Computed values

SiH3SiH2SiH2 adsorbed on Ru/Si-terminated CsCl-type RuSi(110) precovered with 2.1 tmm per nm² (0.97 nm² cell, tmm: trimethylenemethane) was studied in rev-vdW-DF2 (remark: the surface itself rearranges; an adsorbate has partly split), where its shortest bond from adsorbate Si to surface Ru equals 2.36 Å, its shortest bond from adsorbate H to surface Ru equals 1.72 Å, its longest Si-H bond length within the adsorbate equals 1.69 Å and its longest Si-Si bond length within the adsorbate equals 2.89 Å.